Computed values

| Crystal | Case | Functional | Remark | Removal energy (at the easiest site found, with any ligands taken from the surface) [eV] |
|---|---|---|---|---|
| β-Si3N4(0001) with 6.0 F and 6.0 NH per nm², after adsorbing 1.3 HF per nm² | removal of one surface atom as SiF4(g), 1.50 nm² cell | RPBE//r2SCAN+rVV10 | not checked against measurements; a rebuilt layer, which a real surface needn't reach; an upper bound | 3.11 |